Calculated properties

Mo3 Re1 S7 Te1 (space group No. 6) by HSE06+D3(BJ) => largest single-site spin moment (m_max) 0.544 Bohr magnetons
Ge2 Mo1 Si6 W3 (space group No. 12), Al(Si) defect (next to 3 Mo, 5 Si and 2 W), 1 of 18 replaced by GGA-PBEsol => electronic density of states near the Fermi level (within about 0.4 eV) 0.192 states/eV per atom
Ir4 Ni1 Rh4, thin film exposing the (110) face, ca. 11 Å thick, in the ordered crystal's own setting, outermost Ir sites occupied by Pd by HISS => calculated band-gap energy 0.00 eV
Ge1 Hf4 Si1 (space group No. 124) by GGA-PBEsol => compression modulus 145 GPa